Simulation summary

Crystal & Case & Method & Remark & Energy relative to the wurtzite phase [meV per formula unit] \\
\hline
B1-phase AlN with Sr occupying 4.17% and Si occupying 4.17% of cation sites & stress-free, one quasi-random Al44Sr2Si2N48 cell & r²SCAN+rVV10 & this method missed its lab check & 422.4 \\
planar-constrained hexagonal h-Zn0.67Mg0.33O with 4.17% of the cations replaced by Ca & stress-free, one quasi-random Zn30Mg16Ca2O48 cell & r2SCAN & not checked against measurements & 48.3 \\